Calculated properties

According to r2SCAN, LiFe2ZnAs2 (space group P4mm, #99) has a DOS near E_F (about ±0.4 eV) of 0.542 states/eV per atom. According to r2SCAN, a neutral missing Zr atom in rock-salt zirconium nitride (space group Fm-3m, #225) (supercell size: 54 atoms) has a DOS near E_F (about ±0.4 eV) of 0.271 states/eV per atom. According to r2SCAN, B1 indium monoselenide has a DOS near E_F (about ±0.4 eV) of 0.419 states/eV per atom. According to PBE, NbV (space group Pm-3m, #221) has a DOS near E_F (about ±0.4 eV) of 1.601 states/eV per atom, a ħω_p (directional average) of 8.167 eV, a directionally averaged resistivity–mean free path product of 3.724 10⁻¹⁶ Ω m² and a mixing energy relative to V and Nb in the Im-3m structure of 50.96 meV atom⁻¹. According to PBEsol, ZrTi2C3 (space group P-3m1, #164) has a DOS near E_F (about ±0.4 eV) of 0.164 states/eV per atom. According to PBE, F replacing O (site 1 of 2) in SrCa2Cu3O6 (space group P2/m, #10) (1 of 12 replaced) has a DOS near E_F (about ±0.4 eV) of 0.187 states/eV per atom. At the r²SCAN+rVV10 level, Hf replacing Ta (8-fold site) in Ta2Se (space group P4/nmm, #129) (1 of 16 replaced) shows a DOS near E_F (about ±0.4 eV) of 0.453 states/eV per atom. At the PBE+D3 level, Ag replacing Al in AlZn (space group P-6m2, #187) (1 of 18 replaced) (remark: doubtful) shows a DOS near E_F (about ±0.4 eV) of 0.328 states/eV per atom. At the LDA level, a neutral Ga vacancy (5-fold site) in LaPdGa3 (space group I-4m2) (25-atom cell) shows a DOS near E_F (about ±0.4 eV) of 0.554 states/eV per atom. According to r2SCAN, AgPt3Au2 (space group C2, #5) has a DOS near E_F (about ±0.4 eV) of 0.708 states/eV per atom. According to PBE, HfMoSe3Te (space group P3m1, #156) has a DOS near E_F (about ±0.4 eV) of 0.372 states/eV per atom. According to PBE, TaTi3Si4 (space group Pmmm) has a DOS near E_F (about ±0.4 eV) of 0.608 states/eV per atom.